{"compound": "MgAu2SiS2Se2", "space_group": "C2", "method": "GGA-PBEsol", "remark": "without LO-TO splitting", "highest zone-center phonon [cm⁻¹]": 482}
{"compound": "triclinic Se2S", "space_group": "P1", "method": "rev-vdW-DF2", "remark": "doubtful", "hole mass (harmonic mean over directions) [m_e]": 0.650}
{"compound": "V2CoNi2Si4", "space_group": "P3m1", "method": "HSE", "density of states within about 0.2 eV of the Fermi level [states/eV per atom]": 0.267, "spin polarisation near the Fermi level [%]": -66.29, "largest spin moment on one atom [μB]": 1.145}
{"compound": "triclinic C4Br4S3", "space_group": "P-1", "system": "+1.5% (010) biaxial strain, out-of-plane dimension fixed", "method": "r2SCAN+D3(BJ)-ATM", "remark": "doubtful", "hole mass (harmonic mean over directions) [m_e]": 2.994}
{"compound": "orthorhombic ordered Y3Au2Al0.5Ga0.5", "space_group": "Cmmm", "method": "r²SCAN", "density [g/cm³]": 8.486, "mean distance to the nearest neighbour [Å]": 3.082}
{"compound": "monoclinic Ge2H12B2N2", "space_group": "P2_1/c", "system": "at a pressure of 2 GPa", "method": "rVV10", "electron effective mass [electron masses]": 0.60}
{"compound": "monoclinic AgNa2AsSeS3", "space_group": "Cm", "method": "HSE", "calculated band gap [eV]": 1.80}
{"compound": "Mg3SnSi2O8", "space_group": "C2/m", "system": "+2% biaxial strain in the (100) plane", "method": "GW (G0W0@HSE06)", "calculated band gap [eV]": 4.36}